Simulation summary

Q: What does r2SCAN give for EuOsSi (P4/nmm)?
A: The minimum Os–Si interatomic distance is 2.41 Å and the minimum Eu–Os interatomic distance is 3.12 Å.

Q: What does r2SCAN give for NaTl2Cu2F7 (I4/mmm, tetragonal)?
A: The minimum Cu–F interatomic distance is 1.90 Å, the minimum Na–F interatomic distance is 2.73 Å and the minimum Tl–F interatomic distance is 2.88 Å.

Task: estimate the r2SCAN result for HfZr2Ni2 (P4/mbm).
Answer: first-neighbor distance r(Ni–Ni) 2.57 Å, minimum Zr–Ni interatomic distance 2.70 Å and minimum Hf–Ni interatomic distance 2.88 Å

Task: estimate the r2SCAN result for Nd2TeO6 (P212121, orthorhombic).
Answer: minimum Te–O interatomic distance 1.90 Å and minimum Nd–O interatomic distance 2.34 Å

Task: estimate the r2SCAN result for YGeSbO5 (Pbca, orthorhombic).
Answer: minimum Ge–O interatomic distance 1.74 Å, minimum Sb–O interatomic distance 2.03 Å and minimum Y–O interatomic distance 2.28 Å

Task: estimate the r2SCAN result for SrAuZn2Sn (I4mm, tetragonal).
Answer: minimum Au–Zn interatomic distance 2.61 Å, minimum Zn–Sn interatomic distance 2.72 Å and minimum Sr–Au interatomic distance 3.46 Å

Q: What does r2SCAN give for SrYAuSi3 (Fmmm, orthorhombic)?
A: The first-neighbor distance r(Si–Si) is 2.34 Å, the minimum Au–Si interatomic distance is 2.37 Å, the minimum Sr–Si interatomic distance is 3.22 Å and the minimum Y–Au interatomic distance is 3.23 Å.

Q: What does r2SCAN give for Nb3Mo4Cr (P4/mmm)?
A: The minimum Mo–Cr interatomic distance is 2.67 Å and the minimum Nb–Mo interatomic distance is 2.76 Å.

Q: What does r2SCAN give for Sr3Zn4 (Cmcm)?
A: The first-neighbor distance r(Zn–Zn) is 2.64 Å and the minimum Sr–Zn interatomic distance is 3.19 Å.

Task: estimate the r2SCAN result for Cs4Ag3CuF12 (Im-3m).
Answer: minimum Cu–F interatomic distance 1.92 Å, minimum Ag–F interatomic distance 2.19 Å and minimum Cs–F interatomic distance 3.10 Å

Q: What does r2SCAN give for Na2Sr2MoO6 (C2/m, monoclinic)?
A: The minimum Mo–O interatomic distance is 1.93 Å, the minimum Na–O interatomic distance is 2.31 Å and the minimum Sr–O interatomic distance is 2.46 Å.

Q: What does r2SCAN give for Ca5Au2Ga (I4/mcm, tetragonal)?
A: The first-neighbor distance r(Au–Au) is 2.85 Å, the minimum Ca–Au interatomic distance is 3.06 Å and the minimum Ca–Ga interatomic distance is 3.31 Å.

Q: What does r2SCAN give for Ba2Pt (Fm-3m, cubic)?
A: The minimum Ba–Pt interatomic distance is 3.32 Å.

Task: estimate the r2SCAN result for Sr14Al8Bi3 (R-3, rhombohedral).
Answer: first-neighbor distance r(Al–Al) 2.66 Å, minimum Sr–Al interatomic distance 3.28 Å and minimum Sr–Bi interatomic distance 3.42 Å

Q: What does r2SCAN give for TlGeIO6 (P312)?
A: The minimum I–O interatomic distance is 1.89 Å, the minimum Ge–O interatomic distance is 1.91 Å and the minimum Tl–O interatomic distance is 2.86 Å.

Task: estimate the r2SCAN result for BiAlTaO6 (P312, trigonal).
Answer: minimum Al–O interatomic distance 1.91 Å, minimum Ta–O interatomic distance 1.98 Å and minimum Bi–O interatomic distance 2.27 Å

Q: What does r2SCAN+rVV10 give for ordered K2Se0.5S0.5 (R-3m, rhombohedral)?
A: The minimum K–S interatomic distance is 3.18 Å and the minimum K–Se interatomic distance is 3.27 Å.

Task: estimate the r2SCAN result for HfMoSn (I4mm).
Answer: minimum Hf–Mo interatomic distance 2.89 Å and minimum Mo–Sn interatomic distance 2.92 Å

Task: estimate the r2SCAN result for Rb3CdF6 (P21/c, monoclinic).
Answer: minimum Cd–F interatomic distance 2.13 Å and minimum Rb–F interatomic distance 2.68 Å

Task: estimate the r2SCAN result for Zr2NbCo2 (Immm, orthorhombic).
Answer: minimum Nb–Co interatomic distance 2.39 Å and minimum Zr–Co interatomic distance 2.81 Å

Q: What does r2SCAN+U give for PrUO4 (R-3m)?
A: The minimum U–O interatomic distance is 2.13 Å and the minimum Pr–O interatomic distance is 2.47 Å.

Q: What does r2SCAN give for Eu2AlH7 (C2/c, monoclinic)?
A: The minimum Al–H interatomic distance is 1.71 Å and the minimum Eu–H interatomic distance is 2.36 Å.

Task: estimate the r2SCAN result for YSc2Zn (Immm).
Answer: minimum Sc–Zn interatomic distance 2.88 Å and minimum Y–Zn interatomic distance 3.07 Å

Q: What does r2SCAN give for Y4ScMg3 (P4/mmm, tetragonal)?
A: The minimum Y–Mg interatomic distance is 3.29 Å and the minimum Y–Sc interatomic distance is 3.37 Å.

Q: What does r2SCAN give for CaCuSi3 (I4mm, tetragonal)?
A: The minimum Cu–Si interatomic distance is 2.34 Å and the minimum Ca–Si interatomic distance is 3.13 Å.

Q: What does r2SCAN give for Rb2Na4P6O18·6H2O (P-1, triclinic)?
A: The minimum H–O interatomic distance is 0.97 Å, the minimum P–O interatomic distance is 1.48 Å, the minimum Na–O interatomic distance is 2.31 Å and the minimum Rb–O interatomic distance is 2.94 Å.

Q: What does r2SCAN give for Y4ZnSn3 (Pmm2, orthorhombic)?
A: The minimum Zn–Sn interatomic distance is 2.78 Å, the first-neighbor distance r(Sn–Sn) is 2.99 Å, the minimum Y–Sn interatomic distance is 3.09 Å and the minimum Y–Zn interatomic distance is 3.11 Å.

Q: What does r2SCAN give for MnZrS3 (P21/m, monoclinic)?
A: The minimum Mn–S interatomic distance is 2.47 Å and the minimum Zr–S interatomic distance is 2.62 Å.

Q: What does r2SCAN+U+rVV10 give for CoSn2Br6 (C2/c)?
A: The minimum Co–Br interatomic distance is 2.43 Å and the minimum Sn–Br interatomic distance is 2.72 Å.

Q: What does r2SCAN+rVV10 give for Cs2Pd2RhS4 (Fmmm)?
A: The minimum Rh–S interatomic distance is 2.34 Å, the minimum Pd–S interatomic distance is 2.36 Å and the minimum Cs–S interatomic distance is 3.54 Å.

Task: estimate the r2SCAN result for Sc4IrGa3 (P4/mmm, tetragonal).
Answer: minimum Sc–Ir interatomic distance 2.80 Å and minimum Sc–Ga interatomic distance 2.88 Å

Q: What does r2SCAN+rVV10 give for ordered AgSn0.5Ge0.5Br3 (R3, rhombohedral)?
A: The minimum Ge–Br interatomic distance is 2.60 Å, the minimum Ag–Br interatomic distance is 2.73 Å and the minimum Sn–Br interatomic distance is 2.81 Å.